Computed values

## rhombohedral Sc5Al2N7 (R-3m), (0001) plane strained biaxially by +1%
HISS results
theoretical E_gap: 1.89 eV

## monoclinic ordered Cd0.5Zn0.5Se0.75Te0.25 (C2)
PBE0 results
theoretical E_gap: 2.33 eV

## cubic TiNbVW (F-43m), (001) plane strained biaxially by -1.5%
vdW-DF3-opt2 results
theoretical E_gap: 0.00 eV

## YSbO2S (P3m1)
TASK results
theoretical E_gap: 2.84 eV

## monoclinic Y4TeSe3F4 (Cm)
DD-RSH-CAM results
theoretical E_gap: 2.34 eV

## Au3Zn (Pm-3m)
HSE06 results
theoretical E_gap: 0.00 eV

## monoclinic RbC2N2Br (C2/m), (001) plane strained biaxially by -1.5%
PBEsol results
theoretical E_gap: 5.32 eV

## hexagonal TiZn2 (P-62m)
r²SCAN results
theoretical E_gap: 0.00 eV

## orthorhombic YAgTeSe (Cmm2)
CAM-B3LYP results
theoretical E_gap: 4.00 eV

## Cd5Hg2S6Se (Imm2), -1% uniaxial strain along [100]
HSE06 results
theoretical E_gap: 1.16 eV

## tetragonal ordered Cd0.2Zn0.8O (I4/mmm)
OFR2 results
theoretical E_gap: 0.00 eV

## monoclinic ordered Ga0.75Al0.25Sb0.75As0.25 (Cm)
HSE06 results
theoretical E_gap: 0.47 eV

## rhombohedral KLi2Sb (R3m)
MS0 results
theoretical E_gap: 0.89 eV

## tetragonal FeSi2 (P4/mmm), (001) plane strained biaxially by -0.8%
HISS results
theoretical E_gap: 0.00 eV
measured: unstrained FeSi2 (Cmce): band gap = 0.88 eV (thermal gap, extrapolated to 0 K, intrinsic resistivity)

## tetragonal CaS2 (I4/mcm), in the SrS2 lattice
r²SCAN results
theoretical E_gap: 1.50 eV

## tetragonal SrLa2YRu (P4/mmm)
PBEsol+DMFT results
theoretical E_gap: 0.00 eV